* BaN2 (010) in C2/c, 8.7 Å thick: optB88-vdW surface formation energy 0.87 J/m^2